{"formula": "inward N diffusion at stepped Rh(211)", "case": "from the most stable adsorbed state of N to its most stable absorbed state at depth ≤ 2.15 Å, at 1.4 atoms/nm²", "xc": "r2SCAN+rVV10 + harmonic transition-state theory on rescaled rev-vdW-DF2 geometries and vibrations", "remark": "the same calculation in rev-vdW-DF2 missed its lab check; the slab may have a lower magnetic state", "decadic logarithm of the 200 °C rate coefficient in s⁻¹": -3.9, "decadic logarithm of the 300 °C rate coefficient in s⁻¹": -0.9, "decadic logarithm of the 400 °C rate coefficient in s⁻¹": 1.1}